Simulation summary

When Bi3InMo2O12 (space group C2/c) is calculated with r²SCAN shifted to the HSE06 gap, the onset of direct absorption at 1 per μm is 3.99 eV, the calculated onset above band gap is 0.04 eV, the onset of direct absorption at 10 per μm is 4.04 eV, the direct absorption at 589 nm is 0.00 per μm and the efficiency of an ideal solar cell 0.5 μm thick by direct absorption is 0.0 %.
We ran r²SCAN+U shifted to the HSE06 gap on V2O4F (space group Cc, monoclinic) and found that its onset of direct absorption at 1 per μm is 2.89 eV, its calculated onset above band gap is 0.11 eV, its onset of direct absorption at 10 per μm is 4.32 eV, its direct absorption at 589 nm is 0.00 per μm and its efficiency of an ideal solar cell 0.5 μm thick by direct absorption is 5.7 %.
When CsRb2CdH5 (space group I4/mcm) is calculated with r²SCAN shifted to the HSE06 gap, the onset of direct absorption at 1 per μm is 3.93 eV, the calculated onset above band gap is 0.14 eV, the onset of direct absorption at 10 per μm is 5.01 eV, the direct absorption at 589 nm is 0.00 per μm and the efficiency of an ideal solar cell 0.5 μm thick by direct absorption is 0.1 %.
When Li4FeH6 (space group R-3c, rhombohedral) is calculated with r²SCAN shifted to the HSE06 gap, the onset of direct absorption at 1 per μm is 4.10 eV, the calculated onset above band gap is 0.23 eV, the onset of direct absorption at 10 per μm is 4.44 eV, the direct absorption at 589 nm is 0.00 per μm and the efficiency of an ideal solar cell 0.5 μm thick by direct absorption is 0.0 %.
When CsInO2 (space group I-42d, tetragonal) is calculated with r²SCAN shifted to the HSE06 gap, the onset of direct absorption at 1 per μm is 3.42 eV, the calculated onset above band gap is 0.04 eV, the onset of direct absorption at 10 per μm is 4.03 eV, the direct absorption at 589 nm is 0.00 per μm and the efficiency of an ideal solar cell 0.5 μm thick by direct absorption is 1.6 %.
We ran r²SCAN shifted to the HSE06 gap on MgSO4 (space group Pmn21) and found that its onset of direct absorption at 1 per μm is 9.16 eV, its calculated onset above band gap is 1.34 eV, its onset of direct absorption at 10 per μm is 9.94 eV, its direct absorption at 589 nm is 0.00 per μm and its efficiency of an ideal solar cell 0.5 μm thick by direct absorption is 0.0 %.
When Sr2Np2O7 (space group P21/m) is calculated with r²SCAN shifted to the HSE06 gap, the onset of direct absorption at 1 per μm is 2.97 eV, the calculated onset above band gap is 0.00 eV, the onset of direct absorption at 10 per μm is 3.23 eV, the direct absorption at 589 nm is 0.00 per μm and the efficiency of an ideal solar cell 0.5 μm thick by direct absorption is 4.9 %.
We ran r²SCAN shifted to the HSE06 gap on Cs3YF6 (space group I4/mmm) and found that its onset of direct absorption at 1 per μm is 7.55 eV, its calculated onset above band gap is 0.24 eV, its onset of direct absorption at 10 per μm is 9.38 eV, its direct absorption at 589 nm is 0.00 per μm and its efficiency of an ideal solar cell 0.5 μm thick by direct absorption is 0.0 %.